DFT results

CuNa₅SbAs in R3m, No. 160 by mBJ → orientationally averaged effective hole mass (harmonic average) 0.686 mₑ
Ga₂PdAgTi₂ in P6̄m2, No. 187 by PBEsol → atomic volume 15.3 Å3/atom
GaMn₂Ge in I4mm, No. 107 by r²SCAN (remark: without LO-TO splitting) → top zone-centre optical mode 268 cm-1
Cs4HgP2 in R-3m by PBEsol+D3(BJ) → formation energy per atom -0.49 eV/atom
SnO2 in P21 by PBEsol (remark: doubtful) → cell parameter along the b axis 9.634 Å
antifluorite Na2S in Fm-3m by HSE06 → theoretical minimum direct energy gap 3.474 eV
Mo₃S₃Se₂Te in P3m1, No. 156, +1.6% uniaxial strain along [1-100] by r²SCAN+D3(BJ) (remark: without LO-TO splitting) → top zone-centre optical mode 450 cm-1
NiRu in P3m1, No. 156 by PBEsol → formation energy per atom 0.15 eV/atom
InGa2Zn in P4/mmm, on the lattice of InGa2Sn by HSE06 → theoretical E_gap 0.00 eV
AlIrOsHf in F4̄3m, No. 216 by MGGAC (remark: doubtful) → average electron effective mass 0.46 mₑ
ordered Sn₀.₅Si₀.₅O₂ in Cmmm, No. 65 by PET-OMat-S (machine-learned potential) → atomic volume 10.2 Å3/atom
InNi₂Nb in P4/mmm, No. 123 by PBEsol → bulk resistivity × MFP, directional mean 11.69 10⁻¹⁶ Ω m², ρλ perpendicular to the c-axis 12.33 10⁻¹⁶ Ω m², product of resistivity and electron mean free path along the c direction 10.58 10⁻¹⁶ Ω m², Poisson's ratio ν_H in the Hill approximation 0.375